Simulation summary

α-aluminum oxide, (Si_Al–La_Al) defect complex, charge state 0, total spin 1/2, approximate point group C1 | DFT-HSE06 (remark: this charge is never the stable one) | total aluminum spin population 0.03 electrons | total lanthanum spin population 0.03 electrons | total oxygen spin population 0.43 electrons | total silicon spin population 0.50 electrons
aluminum nitride, (Li_Al–Ge_Al) defect complex, 0 charge state, S = 1/2, symmetry close to Cs | r2SCAN on HSE06 geometries | total aluminum spin population 0.00 electrons | total germanium spin population 0.00 electrons | total lithium spin population 0.02 electrons | total nitrogen spin population 0.98 electrons
anatase titania, (N_O–Al_Ti) defect complex, +1 charge state, S = 1/2, symmetry close to Cs | r2SCAN on HSE06 geometries | total aluminum spin population 0.00 electrons | total nitrogen spin population 0.63 electrons | total oxygen spin population 0.35 electrons | total titanium spin population 0.03 electrons
HZO [Pc], (Ta_Hf–Al_Hf) defect complex, polar orthorhombic phase, alternating Hf/Zr (001) layers, charge state -1, S = 1/2, approximately C1 symmetry | DFT-HSE06 | total aluminum spin population 0.00 electrons | total hafnium spin population 0.01 electrons | total oxygen spin population 0.22 electrons | total tantalum spin population 0.69 electrons | total zirconium spin population 0.07 electrons